Simulation summary

Ca2Ag3Ga3 [No. 6] by PBEsol (remark: doubtful: it includes the strain energy of another functional's geometry) -> heat of formation -0.30 eV/atom
Cd5Hg3Te8 [No. 6], Pm-type order, 54% pairs of dissimilar atoms by PET-OMat-S (machine-learned potential) -> heat of formation -0.34 eV/atom
AgIn3 [No. 194] by r²SCAN -> heat of formation 0.06 eV/atom
Ag2TaNbO6 [R-3] by SevenNet-0 (machine-learned potential) -> heat of formation -1.91 eV/atom
manganese silicon nitride [No. 33], FM by PBEsol -> heat of formation -0.67 eV/atom
Ru5Ni [No. 164] by PBE -> heat of formation 0.05 eV/atom
KScSn2O6 [No. 123] by PBEsol -> heat of formation -1.92 eV/atom
PbMgI4 [R-3m] by rev-vdW-DF2 -> heat of formation -0.91 eV/atom
BaTiIr6Si4 [P6/mmm] by PBE (remark: doubtful: it includes the strain energy of another functional's geometry) -> heat of formation -0.42 eV/atom
InGaAlN3 [No. 8] by PET-OMAD-S (machine-learned potential) -> heat of formation -0.63 eV/atom
Pt8In2Sb [P4/mmm] by PBE -> heat of formation -0.35 eV/atom
Cd3ZnS3Se [No. 44] by PET-OMat-S (machine-learned potential) -> heat of formation -0.66 eV/atom
Hf3TiC4 [No. 47] by PBEsol -> heat of formation -0.97 eV/atom
Cs3SbAsBr9 [No. 156] by PBE+D3(BJ) -> heat of formation -1.55 eV/atom
WMo3STe7 [No. 156] by PBE (remark: doubtful: it includes the strain energy of another functional's geometry) -> heat of formation -0.23 eV/atom
TiSi3O8 [No. 164], P3m1-type order, 20% pairs of dissimilar atoms by PBE (remark: doubtful: it includes the strain energy of another functional's geometry) -> heat of formation -2.75 eV/atom